Calculated properties

* AgAs2AuEu2 (#187), +3% uniaxial strain along [1-100]: r2SCAN meta-GGA net magnetic moment 2.33 μB/atom
* Co2RhSc3 (#139), I4/mmm order with 56% unlike pairs: DFT (PBEsol) net magnetic moment 0.03 μB/atom
* AuCo3Ni4 (#8): r2SCAN meta-GGA net magnetic moment 1.06 μB/atom
* FSeSm (#166): DFT (PBEsol) net magnetic moment 1.67 μB/atom